{"formula": "Mg2Ge2C2SeS", "sg": "Fmm2", "xc": "DFT (r2SCAN)", "mixing energy relative to MgGeCS and MgGeCSe in the Pmm2 structure [meV/atom]": 3.225}